First-principles data

Compound	System	Functional	Remark	Local s spin magnetization inside the PAW sphere [electrons]	p-electron spin moment of the atom within its PAW sphere [electrons]	d-orbital spin population in the atom's PAW sphere [electrons]
amorphous InGaZnO4 (cooled at 270 K/ps)	Zn atom (neighbours O at 1.96, 2.03, 2.05 and 2.07 Å; H at 1.74 Å; nearest metal Zn at 2.74 Å; 1.74 Å from the defect) at interstitial H (charge 0; as H on metal; nearest metals Zn at 1.7 Å, In at 2.1 Å, Ga at 2.7 Å, Zn at 2.8 Å and Ga at 3.0 Å)	r²SCAN	a learned potential made the glass; the structure isn't a minimum in HSE06; this form is never the stable one in HSE06	-0.006	0.001	0.064